First-principles data

Compound	Space group	Case	Method	Cleaving energy [J m⁻²]
SbSe2	P-3m1, No. 164	sheet, 5-layer	vdW-DF2	0.3
InGaSTe	R3m, No. 160	sheet, 1L	HSE06+D3	0.2
ScInS3	Cmc21, No. 36	sheet, 1L	r2SCAN+D3(BJ)	0.3
V2S	P4/nmm, No. 129	sheet, 3-layer	r2SCAN+D3(BJ)	0.9
V2Se	P4/nmm, No. 129	sheet, 2-layer	r2SCAN+D3(BJ)	0.8
LaOAt	P4/nmm, No. 129	sheet, 1L	PET-MAD-S 1.6+D3(BJ) (machine-learned potential)	0.3
CuBiSeTe	R-3m, No. 166	sheet, 1L	r2SCAN+D3(BJ)	0.3
diphosphorus trisulfide	Pmn21, No. 31	sheet, 3-layer	MACE-MPA-0+D3(BJ) (machine-learned potential)	0.2
AgBrCl	Cm, No. 8	sheet, 2-layer	r2SCAN+D3(BJ)	0.3
VSn2Se6	C2/m, No. 12	sheet, 1L	r2SCAN+D3(BJ)	0.3
VCdI4	C2/m	sheet, 2 layers	r2SCAN+D3(BJ)	0.2
CaFAt	P4/nmm, No. 129	sheet, 1L	HSE06+D3	0.2